First-principles data

## Ge1 In1 Ir1 O6 (P-31c)
r2SCAN results
volume: 11.1 A^3/atom

## Zr2TiAl3 (P63/mmc)
r2SCAN results
m(Ti): 0.55 μB

## Au1 Ga2 Sc5 (I4/mcm)
r2SCAN results
K0: 83 GPa

## P2 Pt3 S8 (P-3m1)
r2SCAN+rVV10 results
K0: 18 GPa

## Hf2 La3 N6 (I4/mmm)
r2SCAN results
ε″ (interband, 0.5 eV): 3.6
ε″ (interband, 0.75 eV): 0.88
ε″ (interband, 1 eV): 1.7
ε″ (interband, 1.25 eV): 2.7
ε″ (interband, 1.5 eV): 1.5
ε″ (interband, 2 eV): 2.1

## C3H8MnN2O6 (Pna2_1)
r2SCAN+U+rVV10 shifted to the HSE06 gap results
direct-transition absorption onset at α = 1 × 10⁴ cm⁻¹: 5.29 eV
calculated energy difference ΔE (absorption onset minus band gap): 0.24 eV
direct-transition absorption onset at α = 10 × 10⁴ cm⁻¹: 6.75 eV
direct absorption coefficient at 589 nm: 0.00 per μm
ideal solar cell efficiency for a 0.5 μm thick absorber with direct absorption only: 0.0 %

## Ag1 Cr1 I1 O6 (P-31c)
r2SCAN results
occupation n_2p per O atom: 4.8
occupied O 2p band center relative to the Fermi level: -3.83 eV

## VRuPt2 (Pmmn)
r2SCAN results
magnetic moment: 0.16 μ_B/atom

## HfZr2P2 (P4/mbm)
r2SCAN results
density of states at the Fermi level with spin-orbit coupling: 0.27 per eV per atom
cohesion energy calculated with SO coupling: 6.10 eV/atom

## Au4 Bi2 In1 Sn1 (Imma)
r2SCAN results
occupation n_5d per Au atom: 9.6
occupied Au 5d band center relative to the Fermi level: -4.71 eV
occupation n_5s per In atom: 1.5
occupied In 5s band center relative to the Fermi level: -5.23 eV
occupation n_5p per In atom: 2.0
occupied In 5p band center relative to the Fermi level: -3.51 eV

## Fe2GaO4 (C2/c)
HSE06 results
calculated direct gap Eg^dir: 1.15 eV

## F8 H2 Na2 Rh1 (C2/m)
r2SCAN shifted to the HSE06 gap results
principal refractive index at 589 nm (32° from a): 1.54
refractive index at 589 nm for light polarized along b: 1.60
589 nm refractive index for polarization 57° off the c-axis: 1.60

## Hf1 K2 Ni2 Se4 (P-1)
r2SCAN results
volume: 22.8 A^3/atom

## Pt1 Sc1 Zn11 (C2/m)
r2SCAN results
minimum Zn–Zn interatomic distance: 2.53 Å
nearest-neighbour Pt–Zn distance: 2.54 Å
nearest-neighbour Sc–Zn distance: 3.06 Å

## MgCrF6 (P312)
r2SCAN+U results
mean Bader effective charge QB of Mg: 1.81 e
mean Bader effective charge QB of Cr: 2.36 e
mean Bader effective charge QB of F: -0.70 e

## As1 Ca1 Ni1 O5 (P2_12_12_1)
r2SCAN+U results
magnitude of the Ni quadrupole coupling constant: 11.6 MHz
max. NQR freq. (Ni): 6.10 MHz
electric field gradient (EFG) Vzz at arsenic nuclei: 5.27 ×10²¹ V/m²
arsenic electric field gradient (EFG) asymmetry parameter: 0.96
magnitude of the As quadrupole coupling constant: 39.6 MHz
max. NQR freq. (As): 22.7 MHz

## P1 Pd1 Y1 (Pnma)
HSE06 results
calculated bandgap: 0.00 eV

## La4 O19 Rh6 (I23)
r2SCAN results
volume: 12.4 A^3/atom

## Cu1 N2 P1 (I-42d)
HSE06 results
calculated bandgap: 3.29 eV

## Mg3 Sc5 (P4/mmm)
r2SCAN results
mean Bader basin volume V_Bader of Sc: 20.2 Å³
mean Bader basin volume V_Bader of Mg: 27.6 Å³

## Ga2 La1 Rh3 (P6/mmm)
r2SCAN results
R(450 nm): 45 %
R(550 nm): 64 %
R(633 nm): 59 %
R(650 nm): 59 %

## Ba1 Ni1 S3 Zr1 (Cmcm)
r2SCAN results
Pugh's ductility index (B/G): 1.79
longitudinal sound velocity vL: 5.14 km/s
transverse speed of sound: 2.91 km/s
mean sound speed: 3.24 km/s
θD: 351 K
minimum lattice thermal conductivity κ_min: 0.81 W m⁻¹ K⁻¹

## Ru2 Y1 Zn20 (Fd-3m)
r2SCAN results
nearest-neighbour Ru–Zn distance: 2.49 Å
minimum Zn–Zn interatomic distance: 2.62 Å
nearest-neighbour Y–Zn distance: 3.04 Å

## Hf1 Mg1 Pd6 (P4/mmm)
r2SCAN results
mean Bader basin volume V_Bader of Mg: 5.5 Å³
mean Bader basin volume V_Bader of Hf: 12.2 Å³
mean Bader basin volume V_Bader of Pd: 17.7 Å³